According to ωB97M-V//ωB97X-D3(BJ), the gas-phase ion-pair formation e⁻ + AlMe(O2CH) → Al(O2CH)⁺ + CH3⁻ + e⁻ (remark: not checked against measurements) has an E_th (thermochemical, 0 K) of 10.00 eV.
According to PBE0-D3(BJ)//ωB97X-D3(BJ), the gas-phase dissociative electron attachment e⁻ + MgH(OMe) → MgH + OCH3⁻ (remark: not checked against measurements) has an E_th (thermochemical, 0 K) of 2.48 eV.
At the ωB97M-V//ωB97X-D3(BJ) level, the gas-phase dissociative ionization e⁻ + LaMe2(OH) → LaMe2 + OH⁺ + 2 e⁻ (remark: not checked against measurements) shows an E_th (thermochemical, 0 K) of 18.38 eV.
At the r²SCAN-D4//ωB97X-D3(BJ) level, the gas-phase dissociative ionization e⁻ + (COF)2 → OCFCO + F⁺ + 2 e⁻ (parent molecule: oxalyl fluoride) shows an E_th (thermochemical, 0 K) of 22.38 eV.
At the B2GP-PLYP-D3(BJ)//ωB97X-D3(BJ) level, the gas-phase dissociative ionization e⁻ + CoF → Co⁺ + F + 2 e⁻ (remark: not checked against measurements; a ground state's spin is unsure) shows an E_th (thermochemical, 0 K) of 11.69 eV.
According to CCSD(T)//ωB97X-D3(BJ), electron-impact cracking of AsOCl gas to AsO⁺ + Cl + 2e⁻ (remark: not checked against measurements) has an E_th (thermochemical, 0 K) of 11.65 eV.
According to PBE0-D3(BJ)//ωB97X-D3(BJ), the gas-phase ion-pair formation e⁻ + TeOBr2 → TeOBr⁺ + Br⁻ + e⁻ (remark: not checked against measurements) has an E_th (thermochemical, 0 K) of 7.91 eV.
According to PBE0-D3(BJ)//ωB97X-D3(BJ), the gas-phase dissociative ionization e⁻ + Zr(NH2)3(NMe2) → Zr(NH2)2(NMe2)⁺ + NH2 + 2 e⁻ (remark: not checked against measurements) has an E_th (thermochemical, 0 K) of 9.57 eV.
According to PBE0-D3(BJ)//ωB97X-D3(BJ), the gas-phase dissociative electron attachment e⁻ + Ir(EtCp)(cod) → Ir(cod) + EtCp⁻ (cod: 1,5-cyclooctadiene) (remark: not checked against measurements) has an E_th (thermochemical, 0 K) of 3.35 eV.
At the B2GP-PLYP-D3(BJ)//ωB97X-D3(BJ) level, the gas-phase dissociative ionization e⁻ + MoCp(allyl)(CO) → Mo(allyl)(CO) + Cp⁺ + 2 e⁻ (remark: not checked against measurements; a ground state's spin is unsure; spin-contaminated) shows an E_th (thermochemical, 0 K) of 13.01 eV.
According to PBE0-D3(BJ)//ωB97X-D3(BJ), the dissociative (e,2e) reaction of gas-phase POF3 leading to neutral POF2 and the F⁺ ion (remark: not checked against measurements) has an E_th (thermochemical, 0 K) of 23.27 eV.
At the CCSD(T)//ωB97X-D3(BJ) level, the gas-phase dissociative ionization e⁻ + PdCl2 → PdCl + Cl⁺ + 2 e⁻ (remark: not checked against measurements) shows an E_th (thermochemical, 0 K) of 15.09 eV.
According to B2GP-PLYP-D3(BJ)//ωB97X-D3(BJ), the gas-phase dissociative ionization e⁻ + YCl3(OMe2) → YCl2(OMe2)⁺ + Cl + 2 e⁻ (remark: not checked against measurements) has an E_th (thermochemical, 0 K) of 11.06 eV.
According to B2GP-PLYP-D3(BJ)//ωB97X-D3(BJ), the gas-phase dissociative ionization e⁻ + IrMe(CO)4 → IrMe(CO)3⁺ + CO + 2 e⁻ (remark: not checked against measurements) has an E_th (thermochemical, 0 K) of 9.64 eV.
At the B2GP-PLYP-D3(BJ)//ωB97X-D3(BJ) level, the gas-phase ion-pair formation e⁻ + Rh(OAc)3 → Rh(OAc)2⁺ + OAc⁻ + e⁻ (remark: not checked against measurements; a ground state's spin is unsure) shows an E_th (thermochemical, 0 K) of 8.39 eV.
According to r²SCAN-D4//ωB97X-D3(BJ), electron-impact cracking of LuCl3 gas to LuCl2⁺ + Cl + 2e⁻ (remark: not checked against measurements) has an E_th (thermochemical, 0 K) of 12.19 eV.
According to ωB97M-V//ωB97X-D3(BJ), the gas-phase dissociative ionization e⁻ + InEt2Cl → InEt2⁺ + Cl + 2 e⁻ (remark: not checked against measurements) has an E_th (thermochemical, 0 K) of 10.07 eV.
According to PBE0-D3(BJ)//ωB97X-D3(BJ), the gas-phase dissociative electron attachment e⁻ + Mo(NtBu)2(NMe2)2 → Mo(NtBu)(NMe2)2 + NtBu⁻ (remark: not checked against measurements; a ground state's spin is unsure) has an E_th (thermochemical, 0 K) of 4.68 eV.
At the ωB97M-V//ωB97X-D3(BJ) level, the gas-phase ion-pair formation e⁻ + IrMe(CO)3 → IrMe(CO)2⁻ + CO⁺ + e⁻ (remark: not checked against measurements) shows an E_th (thermochemical, 0 K) of 14.46 eV.
According to B2GP-PLYP-D3(BJ)//ωB97X-D3(BJ), TaO2⁻ formation by electron attachment to gas-phase TaO2Br with loss of a neutral bromine atom (remark: not checked against measurements) has an E_th (thermochemical, 0 K) of 1.82 eV.
According to ωB97M-V//ωB97X-D3(BJ), the gas-phase dissociative ionization e⁻ + Ta(NtBu)(NMe2)3 → Ta(NMe2)3 + NtBu⁺ (rearranged) + 2 e⁻ (remark: not checked against measurements) has an E_th (thermochemical, 0 K) of 12.14 eV.
At the PBE0-D3(BJ)//ωB97X-D3(BJ) level, the gas-phase dissociative electron attachment e⁻ + Hthd → (CH3)3CCCHC(O)C(CH3)3⁻ + OH (parent molecule: 2,2,6,6-tetramethyl-3,5-heptanedione (enol)) (remark: not checked against measurements) shows an E_th (thermochemical, 0 K) of 3.77 eV.
According to PBE0-D3(BJ)//ωB97X-D3(BJ), the gas-phase dissociative ionization e⁻ + RhMeCl → RhCl⁺ + CH3 + 2 e⁻ (remark: not checked against measurements) has an E_th (thermochemical, 0 K) of 11.03 eV.
According to CCSD(T)//ωB97X-D3(BJ), the gas-phase DI process e⁻ + CF3SH → 2e⁻ + CF3⁺ + SH (parent molecule: trifluoromethanethiol) (remark: not checked against measurements) has an E_th (thermochemical, 0 K) of 12.31 eV.